DFT results

With LDA, we obtain for PbZnSSe in P3m1 (uniaxial strain ∥ [0001]: -1.5%) an energy relative to the unstrained cell of 0.301 meV/atom and a uniaxial stress, positive in tension of -0.302 GPa.
With PBEsol, we obtain for ordered CdS0.5Te0.5 in P3m1 (uniaxial strain ∥ [11-20]: +0.5%) an energy relative to the unstrained cell of 0.045 meV/atom and a uniaxial stress, positive in tension of 0.146 GPa.
With revPBE+D3(BJ), we obtain for an ultrathin sheet of Sb2Te3 (ε_biax = +1% in plane) an energy relative to the unstrained cell of 1.747 meV/atom and a mean in-plane stress, positive in tension of 0.907 N/m.
Calculations on NbP in I41md (under biaxial strain of +1% in the (001) plane) with MS2 yield an energy relative to the unstrained cell of 3.477 meV/atom and a mean in-plane stress, positive in tension of 3.669 GPa.
With PET-MAD-S 1.6 (machine-learned potential), we obtain for Pb4Se3Te in C2/m (+1.5% biaxial strain in the (100) plane, other dimensions held) an energy relative to the unstrained cell of 4.042 meV/atom and a mean in-plane stress, positive in tension of 1.358 GPa.
With r2SCAN, we obtain for ThSbTe in P4/nmm (under biaxial strain of +1% in the (100) plane) an energy relative to the unstrained cell of 2.095 meV/atom and a mean in-plane stress, positive in tension of 1.051 GPa.
Calculations on Mg4Ag3Au in Im-3m (-2.25% biaxial strain in the (001) plane) with rSCAN (remark: doubtful: the k-mesh, or the interpolation on it, may be too coarse) yield an energy relative to the unstrained cell of 4.715 meV/atom.
Calculations on Pb2Sn2S3Se in Pm (shear strain of +1.5% between the [010] and [100] directions) with PBE yield an energy relative to the unstrained cell of 0.420 meV/atom and a shear stress of 0.242 GPa.
With PBE+D3(BJ), we obtain for In4Te2SeS in P3m1 (under biaxial strain of -0.5% in the (0001) plane) an energy relative to the unstrained cell of 0.436 meV/atom and a mean in-plane stress, positive in tension of -0.318 GPa.
Calculations on rhombohedral LaAlO3 (under biaxial strain of +2% in the (11-20) plane) with PET-OMat-S (machine-learned potential) yield an energy relative to the unstrained cell of 9.440 meV/atom and a mean in-plane stress, positive in tension of 6.891 GPa.
Calculations on IrSb3 in Im-3 (uniaxial strain ∥ [111]: +1.6%) with MACE-MPA-0+D3(BJ) (machine-learned potential) yield an energy relative to the unstrained cell of 2.933 meV/atom and a uniaxial stress, positive in tension of 2.336 GPa.
Calculations on Nb3MoO8 in Cmmm (-2% biaxial strain in the (100) plane) with PBEsol (remark: doubtful) yield an energy relative to the unstrained cell of 19.28 meV/atom and a mean in-plane stress, positive in tension of -13.68 GPa.
With r2SCAN+D3(BJ), we obtain for wurtzite AlN (under biaxial strain of +1.5% in the (0001) plane) an energy relative to the unstrained cell of 6.831 meV/atom and a mean in-plane stress, positive in tension of 6.936 GPa.
Calculations on GeSc2SeTe3 in Imm2 (uniaxial strain ∥ [010]: +1.6%) with PBE yield an energy relative to the unstrained cell of 2.416 meV/atom and a uniaxial stress, positive in tension of 1.666 GPa.
With PET-OMat-S (machine-learned potential), we obtain for an ultrathin sheet of ZrTaSe4 (ε_biax = +0.8% in plane) an energy relative to the unstrained cell of 1.282 meV/atom and a mean in-plane stress, positive in tension of 0.666 N/m.
Calculations on MoSn2 in P6222 (under biaxial strain of +1.6% in the (0001) plane) with PBE yield an energy relative to the unstrained cell of 6.739 meV/atom and a mean in-plane stress, positive in tension of 3.275 GPa.